Simulation summary

At the PBE level, CrH$_{3}$ (Pm-3n) shows a formation energy of 0.30 eV per atom.
At the r2SCAN+U level, CrMoO$_{4}$ (C2/m) shows a volume of 10.4 Å³ per atom.
At the r2SCAN level, GdCmO3 (P3m1) shows a formation energy of -3.59 eV per atom.
According to r2SCAN+rVV10, LiMnO$_{2}$ (Pmmn) has a net magnetic moment of 0.00 μB per atom.
At the r2SCAN level, cubic perovskite KMgH$_{3}$ shows an electronic permittivity by r2SCAN of 3.29.
According to HSE06, BaBeSi$_{2}$O$_{6}$ (P2$_{1}$) has a computed band gap of 7.17 eV.
According to r2SCAN, CoGe (Pnma) (without spin polarization) has a density of 8.52 g/cm³, a cohesive energy of 4.35 eV/atom and a states at Fermi level of 0.73 per eV per atom. Measurements on CoGe (Ni3Sn4 type, C2/m) find a density of 8.24 g/cm³ (pycnometric).
According to HSE06, TlBiHgF6 (P-6) has a formation energy of -1.96 eV per atom.
At the r2SCAN level, LiAgS (P4/nmm) shows a net magnetic moment of 0.00 μB per atom.
At the r2SCAN level, HoInH (P4/mmm) shows a density of 8.79 g/cm³ and a states at Fermi level of 0.35 per eV per atom.
At the r2SCAN level, Na$_{2}$TiF$_{6}$ (P-3m1) shows a net magnetic moment of 0.00 μB per atom.
At the HSE06 level, PtICl (R-3m) shows a computed band gap of 2.06 eV.